DFT results

Within rev-vdW-DF2, TaSnSe4 (P2/m) (on the lattice of TaPtSe4) is found to have an average DOS within approximately ±0.2 eV of the Fermi level of 0.402 states/eV per atom.
Within LDA, NaCl-type hafnium(IV) carbide is found to have an average DOS within approximately ±0.2 eV of the Fermi level of 0.146 states/eV per atom.
Within r²SCAN+D3(BJ), BAlAsSb (Pmm2) (remark: doubtful) is found to have an average DOS within approximately ±0.2 eV of the Fermi level of 0.038 states/eV per atom.
MnFe2Pt (P3m1) was studied in SCAN, where its average DOS within approximately ±0.2 eV of the Fermi level equals 0.904 states/eV per atom, its mean Fermi speed equals 3.067 10⁵ m/s, its spin polarization near the Fermi level equals -62.96 % and its maximum local spin moment equals 3.569 Bohr magnetons.
FeCoPdCu (Pmmm) (+3% biaxial strain in the (001) plane, other dimensions held) was studied in PBEsol, where its average DOS within approximately ±0.2 eV of the Fermi level equals 0.905 states/eV per atom, its mean Fermi speed equals 2.722 10⁵ m/s, its spin polarization near the Fermi level equals -64.71 %, its maximum local spin moment equals 2.991 Bohr magnetons, its E_strained − E_unstrained equals 26.89 meV/atom and its average in-plane normal stress (+ tensile, − compressive) equals 11.12 GPa.
Within GFN1-xTB (tight binding), a two-dimensional (2D) nanosheet of NbWS4 is found to have an average DOS within approximately ±0.2 eV of the Fermi level of 0.769 states/eV per atom.
Within PBE, FeB-type hafnium monosilicide (+1% biaxial strain in the (001) plane) is found to have an average DOS within approximately ±0.2 eV of the Fermi level of 0.222 states/eV per atom.
CaHg3 (Pm-3m) was studied in PBE, where its average DOS within approximately ±0.2 eV of the Fermi level equals 0.481 states/eV per atom and its mean Fermi speed equals 8.383 10⁵ m/s.
Within PBEsol, LuOs3B2 (P6/mmm) (+1.6% biaxial strain in the (10-10) plane) is found to have an average DOS within approximately ±0.2 eV of the Fermi level of 0.527 states/eV per atom, an E_strained − E_unstrained of 9.135 meV/atom and an average in-plane normal stress (+ tensile, − compressive) of 6.854 GPa.
ScSn3Si4 (Pm-3m) (on the lattice of ScSn3As4) was studied in PBE (remark: doubtful), where its average DOS within approximately ±0.2 eV of the Fermi level equals 0.644 states/eV per atom.
AgAl (P-6m2) (+2% biaxial strain in the (0001) plane) was studied in TPSS, where its average DOS within approximately ±0.2 eV of the Fermi level equals 0.260 states/eV per atom, its mean Fermi speed equals 9.797 10⁵ m/s, its E_strained − E_unstrained equals 6.397 meV/atom and its average in-plane normal stress (+ tensile, − compressive) equals 2.867 GPa.
Within r2SCAN, HfZrN2 (P-6m2) is found to have an average DOS within approximately ±0.2 eV of the Fermi level of 0.261 states/eV per atom.
ScV2N2Br (P-6m2) was studied in PBEsol, where its average DOS within approximately ±0.2 eV of the Fermi level equals 0.693 states/eV per atom.
Within PBE, a two-dimensional (2D) nanosheet of Cu2SeTe is found to have an average DOS within approximately ±0.2 eV of the Fermi level of 0.502 states/eV per atom.
Pb2SbCl (P4/mmm) was studied in PBE, where its average DOS within approximately ±0.2 eV of the Fermi level equals 0.269 states/eV per atom.
TiIrO4 (Cmmm) (+1.5% uniaxial strain along [001], other dimensions held) was studied in PBE, where its average DOS within approximately ±0.2 eV of the Fermi level equals 0.385 states/eV per atom.
Within r²SCAN+rVV10, Ni2NBr (P3m1) (at 10 GPa) is found to have an average DOS within approximately ±0.2 eV of the Fermi level of 0.902 states/eV per atom.
Within LAK, ZrTiWSi6 (P2) is found to have an average DOS within approximately ±0.2 eV of the Fermi level of 0.229 states/eV per atom.
Within TPSS, ThOs2Si2 (I4/mmm) (+1.5% uniaxial strain along [001]) is found to have an average DOS within approximately ±0.2 eV of the Fermi level of 0.521 states/eV per atom.
ZrSnSe4 (C2/m) (+2% uniaxial strain along [001], other dimensions held) was studied in PBE+D3(BJ), where its average DOS within approximately ±0.2 eV of the Fermi level equals 0.257 states/eV per atom, its E_strained − E_unstrained equals 2.497 meV/atom and its uniaxial stress (tension positive) equals 1.673 GPa.
Ag2MnSnS4 (I-42m) (+1% biaxial strain in the (001) plane) was studied in revPBE (remark: doubtful), where its average DOS within approximately ±0.2 eV of the Fermi level equals 0.066 states/eV per atom and its spin polarization near the Fermi level equals 19.34 %.
Within r2SCAN, Fe7W (Im-3m) is found to have an average DOS within approximately ±0.2 eV of the Fermi level of 0.491 states/eV per atom, a spin polarization near the Fermi level of 16.74 % and a maximum local spin moment of 2.629 Bohr magnetons.
Within LDA, ScTiO3 (Pm-3m) (at 4 GPa) is found to have an average DOS within approximately ±0.2 eV of the Fermi level of 0.475 states/eV per atom.
Pb2FeNbO6 (P4/mmm) (-2.4% biaxial strain in the (001) plane) was studied in PBE (remark: not the ground state), where its average DOS within approximately ±0.2 eV of the Fermi level equals 0.251 states/eV per atom, its spin polarization near the Fermi level equals -55.61 %, its maximum local spin moment equals 3.225 Bohr magnetons and its average in-plane normal stress (+ tensile, − compressive) equals -6.622 GPa. As measured, unstrained PbFe0.5Nb0.5O3 (alloy, rhombohedral perovskite, R3) has an ordered moment of 0.8 μB (polycrystal, for Fe, 77 K, neutron diffraction).